Calculated properties

LDA gives a N dopant on an O site (2-fold site) in epsilon-molybdic oxide (16.7% N-doped) a M_tot per cell of 0.967 μB and a maximum local spin moment of 0.273 μB.

LDA predicts that a two-dimensional crystal of In2Ga2SSe3 (space group Cm) (1 layer thick) (remark: doubtful) has a CBM depth below vacuum of 4.40 eV.

r²SCAN predicts that L10 NiCu (remark: doubtful: it includes the strain energy of another functional's geometry) has an E_form of 0.09 eV per atom.

HSE06 predicts that a (100) slab of trirutile iron(II) tantalate (4.8 Å thick) has a maximum local spin moment of 3.621 μB.

WC gives a C dopant on a N site (site 2 of 3) in Ta4NbN5 (space group P-6m2) (20% C-doped) a DOS within ~0.4 eV of EF of 0.271 states/eV per atom.

PET-MAD-S 1.6 (machine-learned potential) predicts that a two-dimensional crystal of Zr2TeSe3 has an E_form of -1.43 eV per atom.

PBEsol predicts that Sn5PbC2Ge4 (space group C2) has an E_form of 0.52 eV per atom.

PBEsol predicts that GeSiC2 (space group P3m1) (-1% biaxial strain in the (0001) plane) has an a-axis lattice constant of 3.118 Å and a unit-cell edge length c of 10.36 Å.

rev-vdW-DF2 gives Fe2SSe (space group P4mm) a compression modulus of 46 GPa.

SevenNet-0 (machine-learned potential) gives AgBiO2 (space group R-3m) an atomic volume of 19.0 A^3/atom.

PBEsol gives GaAlSb2 (space group R3m) an E_form of -0.13 eV per atom.

In experiments on SiO2 (amorphous), the ionisation energy is 9.4 eV. vdW-DF-cx predicts that the (100) surface of stishovite (SiO2) (space group P42/mnm) (10.5 Å film) has an IP of 8.75 eV.

PET-MAD-S 1.6 (machine-learned potential) predicts that the (100) surface of TaW (space group Cmmm) (8.0 Å film) has a surface formation energy of 3.54 J m-2.

PBE predicts that O substituting for N (next to 6 Hf) in Hf3Zr2N5 (space group R-3m) (6.67% O) has an a-axis lattice constant of 3.227 Å, a unit-cell edge length c of 39.55 Å, an average of the 6 shortest interatomic distances from the doping site of 2.363 Å and an atomic volume change ΔΩ/Ω0 of 0.206 %.

In the lab, Sb2Se3 (Pnma) shows an electron affinity of 4.15 eV. r2SCAN+D3(BJ) gives a two-dimensional crystal of Sb2Se3 (antimony(III) selenide) (space group Pnma) (2L) a CBM depth below vacuum of 4.15 eV.

PBE predicts that a neutral Sn vacancy (site 2 of 2) in LiSbSn2O6 (space group R3) (30 atoms/cell) has a mean outward displacement of first-shell atoms from the defect site of 0.305 Å and a maximum atomic displacement in the host lattice of 0.904 Å.